In₂Ga₂BN₅ (R3m, #160)
functional: PET-OMAD-S (machine-learned potential)
formation energy: -0.15 eV/atom

Ir₅Si₃ (Cmmm, #65)
functional: r²SCAN
formation energy: -0.42 eV/atom

Ba₂PtNiS₆ (Fm-3m, #225)
functional: PBEsol
formation energy: -0.85 eV/atom

HfPbSi₂O₈ (P3, #143)
functional: MACE-MPA-0 (machine-learned potential)
formation energy: -2.47 eV/atom